Calculated properties

Within r2SCAN meta-GGA, K4Ti2NH2OF15 in P1 is found to have a mass density of 2.67 g cm⁻³, a formation energy ΔEcp relative to the most competing phases of 24 meV per atom and a cohesive energy of the solid of 4.38 eV atom⁻¹. Ti6Ge in P-6m2 was studied in r2SCAN meta-GGA, where its mass density equals 5.17 g cm⁻³, its formation energy ΔEcp relative to the most competing phases equals 36 meV per atom, its cohesive energy of the solid equals 4.82 eV atom⁻¹ and its total DOS at the Fermi energy equals 0.48 per eV per atom. Within r²SCAN+rVV10, RuAu3P3 in #2 is found to have a mass density of 11.32 g cm⁻³, a formation energy ΔEcp relative to the most competing phases of 63 meV per atom, a cohesive energy of the solid of 4.40 eV atom⁻¹ and a total DOS at the Fermi energy of 0.16 per eV per atom. Within r2SCAN meta-GGA, CeMnSe3 in Pnma is found to have a mass density of 6.07 g cm⁻³, a cohesive energy of the solid of 4.47 eV atom⁻¹ and a total DOS at the Fermi energy of 0.739 per eV per atom.